## amorphous InGaZnO4 (cooled at 3 K/ps), Zn atom (neighbours O at 2.02, 2.04, 2.10 and 2.11 Å; H at 1.76 Å; nearest metal Zn at 2.77 Å; 1.76 Å from the defect) at interstitial H (charge -1; as H on metal; nearest metals Zn at 1.8 Å, In at 2.0 Å, Zn at 2.1 Å, Ga at 3.1 Å and Ga at 3.4 Å)
r²SCAN results
remark: not checked against measurements; a learned potential made the glass; usually not the lowest form at this charge; includes a lasting rearrangement of the glass; without the cell's charged background, about 0.2 eV higher per unit of positive charge; with the core hole its sign may differ
initial-state contribution to the Zn 1s binding energy shift from the average over Zn atoms in the defect-free film: 0.24 eV
initial-state chemical shift of the Zn 1s XPS binding energy from the same atom's defect-free value: -0.14 eV